Calculated properties

tetragonal CoPt2Al2 (I4/mmm), (105) facet, no spin | PBEsol | work function φ 5.1 eV
tetragonal Ac3GeS2 (I4/mmm), (001) facet | r2SCAN | work function φ 2.0 eV